Crystal & Space group & Method & G$_{VRH}$ [GPa] & Aggregate Young's modulus Y (VRH) [GPa] & Maximum zone-centre vibrational frequency of the computational cell [cm-1] & K$_{3}$SbO$_{4}$–Na$_{3}$SbO$_{4}$ mixing energy (P2/c endmembers as reference) [meV per atom] & Poisson's ratio (Hill) & Speed of sound (longitudinal, polycrystalline) [km/s] \\
\hline
KNa$_{5}$Sb$_{2}$O$_{8}$ & P2 & MACE-MPA-0+D3(BJ) (machine-learned potential) & 38.71 & 98.31 & 654.7 & 3.089 & 0.270 & 5.386 \\